{"compound": "CHCHCHCCCHO* + O* → CCHCHCCCHO* + OH* on Ir(211)", "method": "RPBE//rev-vdW-DF2", "transition-state energy relative to the separately adsorbed reactants [eV]": 2.32}
{"compound": "CH2C(O)O* + O* → CHC(O)O* + OH* on Ru(10-11)", "method": "RPBE//rev-vdW-DF2", "transition-state energy relative to the separately adsorbed reactants [eV]": 1.45}
{"compound": "the reaction MoCl2* + H* → MoCl* + HCl* on Mo(111)", "method": "RPBE//rev-vdW-DF2", "remark": "only an estimate, as no saddle converged; a reactant or product has no intact minimum", "transition-state energy relative to the separately adsorbed reactants [eV]": 3.23}
{"compound": "CH2CH(C)O* + O* → CHCH(C)O* + OH* on Rh(211)", "method": "RPBE//rev-vdW-DF2", "transition-state energy relative to the separately adsorbed reactants [eV]": 1.82}